At the PBEsol ΔSCF on r²SCAN+rVV10 geometries level, a surface Ti atom (bonded to 5 O, and to Cl of the adsorbate; 1.6 Å below the adsorbate-free surface's top heavy atom; one of 2 alike) beside intact adsorbed Si(nPr)Cl3 on hydroxylated (001) surface of anatase TiO2 with 4.7 terminal OH groups per nm² (surface coverage 0.78 nm⁻²) (remark: its lab check passed, but had no case like this; the real surface's full reconstruction is left out; less sure for a transition metal in a compound) shows a Ti 2p3/2 core-level shift with respect to the substrate line of -0.06 eV.